First-principles data

1. Be2BO3H in R-3c, No. 167, (0001) plane strained biaxially by -3%: DFT (r2SCAN) mean electron effective mass 1.23 m_e
2. C12H8N2O4 in P-1, No. 2: MS0 mean electron effective mass 0.99 m_e
3. C6H2B2Cl2O4 in P-1, No. 2, external pressure of 4 GPa: r2SCAN+D3(BJ)-ATM mean electron effective mass 1.32 m_e
4. KLaSiSe2S2 in P21, No. 4: SCAN+rVV10 mean electron effective mass 1.52 m_e
5. Cs2Cu2SnTe4 in C222: rSCAN (remark: doubtful: the gap is so narrow that the bands may be inverted) mean electron effective mass 0.20 m_e
6. C12H8AuN5O3 in C2, No. 5, (001) plane strained biaxially by +1.5%: r2SCAN+D4+SOC (remark: doubtful) mean electron effective mass 3.65 m_e
7. In3Ga3S2Te4 in Cm, No. 8: r2SCAN+D3(BJ) mean electron effective mass 0.33 m_e
8. RbCdCO3F in P-6m2: r2SCAN+D3(BJ) mean electron effective mass 0.43 m_e
9. scandium indium aluminum nitride Sc3InAlN5 in R3m, No. 160: DFT (r2SCAN) mean electron effective mass 0.50 m_e
10. SrNiO3 (strontium nickelate) in P63mc, No. 186, (11-20) plane strained biaxially by -2.25%: WC (remark: doubtful) mean electron effective mass 1.35 m_e
11. GaAl7P2As6 in Pm, No. 6: DFT (r2SCAN) (remark: doubtful) mean electron effective mass 0.33 m_e
12. strontium tantalum nitride Sr3TaN3 in Cmcm, No. 63: DFT (r2SCAN) mean electron effective mass 0.78 m_e
13. Zn3STe2 in P3m1, No. 156: DFT (r2SCAN) mean electron effective mass 0.17 m_e
14. NaGeBiTe3 in P3m1, No. 156, ε_[0001] = +2%, uniaxial: DFT-PBEsol mean electron effective mass 0.15 m_e
15. akimotoite (MgSiO3) in R-3, -3% uniaxial strain along [1-100]: DFT-PBEsol mean electron effective mass 0.40 m_e
16. PbTa2O6 (lead metatantalate) in P-31m, No. 162: DFT (r2SCAN) mean electron effective mass 0.95 m_e